wurtzite ZnO with 4.17% Na and 4.17% Sc on the cation sublattice, no applied stress, one SQS realization with cell contents Zn44Na2Sc2O48 / HSE06 (remark: not checked against measurements) / cell length a: 3.274 Å / unit-cell parameter c: 5.229 Å